We ran r2SCAN shifted to the HSE06 gap on SrPuN2 (P63/mmc) and found that its refractive index at 589 nm (across c) is 4.08 and its refractive index at 589 nm (along c) is 2.51.
We ran r²SCAN on YAgSiS4 (P21/m) and found that its electron density of states mass is 1.4 m_e, its effective density of conduction states at 300 K is 4.3e+19 per cm³, its distance to the next conduction band is 0.51 eV, its hole mass is 1.2 m_e, its hole density of states mass is 2.9 m_e and its effective density of valence states at 300 K is 1.2e+20 per cm³.